{"compound": "Cu3VTeS3", "space_group": "R3m", "system": "n-type carriers", "method": "HSE06 + SOC", "(S²σ/τ)_max at T = 300 K [×10¹⁰ W/(m K² s)]": 20, "(S²σ/τ)_max at T = 600 K [×10¹⁰ W/(m K² s)]": 30, "(S²σ/τ)_max at T = 900 K [×10¹⁰ W/(m K² s)]": 34}
{"compound": "Ti2MnSi2", "space_group": "P4/mbm", "method": "r²SCAN", "Curie temperature [K]": 548, "molecular-field ordering temperature [K]": 642, "Weiss temperature [K]": 642, "magnon bandwidth W [meV]": 245, "spin-wave stiffness [meV Å²]": 909, "micromagnetic exchange constant [pJ/m]": 11}
{"compound": "film of AgInSe2(101) [I-42d] on Bi2Se3O10(100) [C2/c]", "method": "r2SCAN+rVV10", "interfacial dipole [eV]": 0.40}
{"compound": "MgVF5", "space_group": "P2_1/c", "method": "r2SCAN + SOC", "orbital moment per V atom for M ∥ [1 0 0.19] [μB]": -0.039}